{"formula": "chain-C6(ad) → CCCC(ad) + C2(ad) on ruthenium (10-15)", "case": "chain-C6: a chain of bare carbon atoms", "xc": "RPBE//rev-vdW-DF2", "Ea from the adsorbed reactant [eV]": 0.95}
{"formula": "the reaction Mo(CH2CHCH2)Cp(CO)2* → Mo(CH2CHCH2)(CO)2* + (Cp)* on Mo(110) precovered with 4.6 NH per nm²", "case": "1.75 nm² cell", "xc": "RPBE//rev-vdW-DF2", "remark": "a lower path may have been missed; only an estimate, as no saddle converged; DFT didn't follow the whole path", "Ea from the adsorbed reactant [eV]": 2.42, "saddle-point energy with respect to the gaseous reactant [eV]": 0.68}